crystal & symmetry & system & method & remark & result \\
\hline
amorphous oxide with a metal composition of In:Ga:Zn = 4:1:1 & - & O atom (bonded to 3 In and 1 Zn; 2.98 Å from the defect) at an O vacancy (charge +2; the missing O was bonded to 2 In, 1 Ga and 1 Zn; nearest metals Ga at 2.3 Å, In at 2.3 Å, In at 2.5 Å, Zn at 2.7 Å and In at 3.6 Å) & LAK on r²SCAN geometries & such values missed their lab check; a learned potential made the glass; includes a lasting rearrangement of the glass & ¹⁷O quadrupolar coupling constant C_Q 3.14 MHz \\
gas-phase dissociative ionization e⁻ + SeH(iPr) → SeH⁺ + iPr + 2 e⁻ & - & - & B2GP-PLYP-D3(BJ)//ωB97X-D3(BJ) & not checked against measurements & reaction threshold energy from thermochemistry at 0 K 12.24 eV \\
[Cu(C3H3N2)2]⁻ in aqueous solution & - & linear, singlet, ligand bound by 2 ring N; ligand, in any protonation state: imidazole & ωB97M-V/SMD//B3LYP-D4 with 12 explicit outer waters & - & summed IAO partial charge of the outer waters -0.33 e \\
pristine NiAl(110) & - & surface Al atom (bonded to 6 Ni and 4 Al, and to I of the adsorbate; 0.1 Å below the adsorbate-free surface's top heavy atom; one of 4 alike) beside reacted SiI4 (split into Si (on Al and Ni) and 4 × I (on Al and Ni)), θ = 1.08 nm⁻² & r²SCAN ΔSCF on r²SCAN+rVV10 geometries & its lab check passed, but had no case like this; its calibration, in a metal, may not carry over; other products may be lower & BE(Al 2p3/2) relative to the Fermi edge with single-line experimental calibration 72.70 eV \\
gaseous CoI3 & - & name: cobalt triiodide & ωB97M-V without VV10//ωB97X-D3(BJ) & - & dipole moment 0.01 D \\
amorphous In-Ga-Zn oxide (In:Ga:Zn = 3:1:2) & - & O atom (bonded to 1 In, 1 Ga and 2 Zn at 1.84 to 2.26 Å), defect-free, quenched sample 6 & r2SCAN & such values missed their lab check; a learned potential made the glass; the sign means little, as η is near 1 & ¹⁷O quadrupolar coupling constant C_Q 3.97 MHz; ηQ 0.99 \\
Cl/Pt(110) with 13.8 Cl atoms nm⁻² adsorbed on the originally clean surface & - & reaction HCl(g) → Cl(surface) + 1/2 H2(g), 0.87 nm^2 surface supercell & RPBE//r²SCAN+rVV10 & r2SCAN+rVV10 missed its lab check; a rebuilt layer, which a real surface needn't reach; its electronic state is in doubt; r2SCAN+rVV10's magnetism here may be an artefact & avg. reaction energy, zero to current coverage 0.09 eV \\
bare W(110) slab & - & surface W atom (bonded to H and 10 W; level with the adsorbate-free surface's top heavy atom; one of 3 alike) beside reacted H2 (split into 2 × H (on W)), θ = 0.88 nm⁻² & RPBE ΔSCF on r²SCAN+rVV10 geometries & its lab check passed, but had no case like this; other products may be lower & BE(W 4f7/2) relative to the Fermi edge with single-line experimental calibration 31.22 eV; W 4f7/2 BE shift from the substrate signal -0.17 eV \\
diamond cubic elemental silicon & - & pair made of substitutional C and substitutional As, net magnetization 0 μB (q = +1), 1 μB (q = 0) & HSE06 & the pair isn't bound at some charges; from an extrapolated curve; such values missed their lab check & E_rel (q = 0, from the q = +1 geometry) 0.46 eV; S (q = 0, from the q = +1 geometry) 23 \\
YCuP2 & #129 & r2SCAN lattice parameters and atomic positions & r²SCAN+SOC & - & (ρ₀λ)_a, constant mean free path 13.2 ×10⁻¹⁶ Ω m²; c-axis ρ₀λ figure of merit in the constant-mean-free-path approximation 303 ×10⁻¹⁶ Ω m²; ρλ product (constant mean free path, from the direction-averaged conductivity) 19.4 ×10⁻¹⁶ Ω m² \\
Hf5Rh2In4 & #55 & r²SCAN meta-GGA geometry, axes labelled b, a, c from longest to shortest & r²SCAN+SOC & - & ⟨vF⟩ 5.20 ×10⁵ m/s \\
adsorbate-free Ta(110) surface & - & ordered monolayer of the thiol C6H6S (R-SH → RS* + ½ H2, R = phenyl), surface density 3.72 molecules per nm², 2 in each cell & r²SCAN+rVV10 on rev-vdW-DF2 geometries & not checked against measurements & bare-substrate work function 5.01 eV \\
CH2OH* dissociation to CHOH* + H* at the (321) surface of molybdenum & - & - & harmonic transition-state theory on rev-vdW-DF2 & this method missed its lab check on barriers & log10 of the forward rate constant in s⁻¹ at 200 °C 6.3; log10 of the forward rate constant in s⁻¹ at 300 °C 7.4; log10 of the forward rate constant in s⁻¹ at 400 °C 8.1; log10 of the reverse reaction rate per site in s⁻¹ at unit coverages and 300 °C 5.5 \\
the gas-phase dissociative ionization e⁻ + FeO → Fe⁺ + O + 2 e⁻ & - & - & B2GP-PLYP-D3(BJ)//ωB97X-D3(BJ) & not checked against measurements; the double hybrid and the other functionals disagree; a ground state's spin is unsure & reaction threshold energy from thermochemistry at 0 K 11.16 eV \\
parallel-plate capacitor of wurtzite-type GaN(0001) with both Ta(110) plates grounded & - & 8 cation planes thick, bcc Ta strained to fit the film, single domain, planes counted from the interface that the polarization points away from & r²SCAN+rVV10 & not checked against measurements; an interface reacted & layer-resolved out-of-plane cation–anion polar shift (cation layer 7) 0.67 Å; layer-resolved out-of-plane cation–anion polar shift (cation layer 8) -0.97 Å \\
Si2Cl6 adsorbed on Ni/Si-terminated NiSi(111) precovered with 2.6 Si per nm² & - & 1.16 nm² cell & rev-vdW-DF2 & - & q_Bader(ads) -0.07 e; work function shift upon adsorption -0.15 eV; upper end of the adsorbate's harmonic vibrational spectrum 585 1/cm \\